Within PET-OMat-S (machine-learned potential), Li5Cl4Br (I4/mmm) is found to have a bulk modulus of 29 GPa.

Within DFT-PBEsol, SiGe (#194) is found to have a bulk modulus of 83 GPa.

Within DFT-r2SCAN, Cr3Ge2 (#187) is found to have a bulk modulus of 192 GPa.

Within MACE-MPA-0 (machine-learned potential), KTlI2 (#164) is found to have a bulk modulus of 11 GPa.